First-principles data

When a single molybdenum atom on the (100) face of silver is calculated with r2SCAN+rVV10, the shortest distance to an Ag atom at the transition state of the lowest-barrier hop is 2.75 angstrom, the Δz from the clean surface's topmost atom, at the saddle point of the hop with the lowest activation energy is 2.21 angstrom, the Bader charge at the saddle point of the lowest-barrier hop is 0.32 e and the adatom spin moment magnitude (Hirshfeld) at the lowest-barrier hopping saddle point is 4.81 μ_B.